clean c-TaN(100), distorted, reaction MoCl5 → MoCl4* + Cl* at a full inhibitor layer of (dimethylamino)trimethylsilane (bound by SiMe3(NMe2) → SiC5H14N* + ½ H2; 1.9 per nm²), less one molecule per cell,, simulation cell cross-section 1.54 nm² by r2SCAN+rVV10 (remark: not checked against measurements; its electronic state is in doubt; the ideal slab's distortion is peculiar to this cell) → transition-state energy relative to the separated reactants -7.06 eV, activation barrier from the adsorbed state 0.73 eV, ΔE‡ shift of the TS level by the inhibitor (inhibited − uninhibited, best site on each) 0.33 eV, energy of the adsorbed products relative to the separated reactants -7.93 eV
hydroxylated monoclinic ZrO<sub>2</sub> (-111) surface, 4.5 bridging OH/nm², with the reaction product of O-H* + MoO<sub>2</sub>Br<sub>2</sub> → O-MoO<sub>2</sub>Br* + HBr, reaction MoO2Br* + H2 → MoHO2* + HBr, simulation cell cross-section 1.33 nm² by ωB97M-V//r2SCAN+rVV10 (remark: not checked against measurements; the reference surface relaxed to a lower form) → transition-state energy relative to the separated reactants 1.65 eV, energy of the adsorbed products relative to the separated reactants 1.46 eV, reaction energy from the separated reactants to the separated products 1.41 eV, byproduct desorption energy, E<sub>des</sub> -0.05 eV
Mo(110) with a (2×1) overlayer of 0.5 ML O in threefold hollow sites, MoCl5 adsorbed on a full inhibitor layer of butanethiol (bound by BuSH → C4H9S* + ½ H2; 5.0 per nm²), less one molecule per cell,, simulation cell cross-section 1.82 nm² by rev-vdW-DF2//r2SCAN+rVV10 (remark: not checked against measurements; the adsorbed precursor is ionized, so this holds only at about one per cell; the reference layer relaxed to a lower form) → molecular adsorption energy (negative if bound) -1.31 eV
rutile SnO<sub>2</sub>(110) terminated by 4.7 terminal and 4.7 bridging OH groups per nm², MoOCl4 adsorbed, simulation cell cross-section 1.29 nm² by r2SCAN+rVV10 (remark: a lower, reacted state exists; includes a surface proton's move; sensitive to the slab's thickness) → shortest molybdenum–oxygen distance, from the molecule to the surface 1.81 angstrom, shortest chlorine–hydrogen distance, from the molecule to the surface 2.02 angstrom, shortest oxygen–hydrogen distance, from the molecule to the surface 1.70 angstrom, maximum Mo-Cl bond elongation upon adsorption 13 %, Q<sub>Bader</sub>(adsorbate) -0.46 e